DFT results

rev-vdW-DF2 gives the band of the antisymmetric C-H stretch of CH2 bonded to C and N (2 modes per cell) at the reacting site after the step O-H* + SiMe3(NEt2) → O-SiMe2(NEt2)* + CH4 on amorphous SiO2 with 4.1 OH per nm² (1.5 nm² cell) (remark: one small patch, and a learned potential made the glass; the product may have lower forms) an average length of the stretching bonds of 1.104 Å.